First-principles data

Q: What does r2SCAN+U give for Gd2V2O7 (space group P-1)?
A: The O 2p orbital occupancy per atom is 4.9 and the occupied O 2p band centre relative to the VBM is -4.44 eV.

Q: What does r²SCAN give for cubic Fe$_{2}$MnSi (space group Fm$\bar{3}$m)?
A: The Fe 3d orbital occupancy per atom is 7.1, the occupied Fe 3d band center relative to the Fermi level is -1.99 eV, the Mn 3d orbital occupancy per atom is 5.8, the occupied Mn 3d band center relative to the Fermi level is -2.61 eV, the Si 3p orbital occupancy per atom is 3.2 and the occupied Si 3p band center relative to the Fermi level is -4.67 eV.

Task: estimate the r²SCAN result for monoclinic Ti$_{4}$Co$_{2}$Al$_{5}$ (space group P2/m).
Answer: Ti 3d orbital occupancy per atom 3.0, occupied Ti 3d band center relative to the Fermi level -1.93 eV, Co 3d orbital occupancy per atom 7.9, occupied Co 3d band center relative to the Fermi level -2.34 eV, Al 3p orbital occupancy per atom 2.4 and occupied Al 3p band center relative to the Fermi level -3.07 eV

Task: estimate the r²SCAN result for tetragonal Zn$_{2}$AsCl (space group I$\bar{4}$2d).
Answer: Zn 3d orbital occupancy per atom 10, occupied Zn 3d band centre relative to the VBM -6.31 eV, As 4s orbital occupancy per atom 1.8, occupied As 4s band centre relative to the VBM -10.04 eV, As 4p orbital occupancy per atom 4.7 and occupied As 4p band centre relative to the VBM -1.51 eV

Task: estimate the r²SCAN result for tetragonal YPd$_{6}$Sn (space group P4/mmm).
Answer: Sn 5p orbital occupancy per atom 2.3 and occupied Sn 5p band center relative to the Fermi level -4.38 eV

Q: What does r²SCAN give for tetragonal Ba$_{2}$Zn$_{4}$Al$_{3}$Sn (space group P$\bar{4}$m2)?
A: The Sn 5s orbital occupancy per atom is 1.6, the occupied Sn 5s band center relative to the Fermi level is -7.30 eV, the Sn 5p orbital occupancy per atom is 3.4 and the occupied Sn 5p band center relative to the Fermi level is -2.77 eV.

Q: What does r²SCAN give for Heusler ScCu$_{2}$In (space group Fm$\bar{3}$m)?
A: The In 5p orbital occupancy per atom is 3.0 and the occupied In 5p band center relative to the Fermi level is -2.93 eV.

Task: estimate the r²SCAN result for BaCe2CoS5 (space group I4/mcm).
Answer: Ba 5p orbital occupancy per atom 6.0, occupied Ba 5p band centre relative to the VBM -13.38 eV, Ce 5d orbital occupancy per atom 1.8, Ce 4f orbital occupancy per atom 1.2, occupied Ce 4f band centre relative to the VBM -0.33 eV and Co 3d orbital occupancy per atom 7.4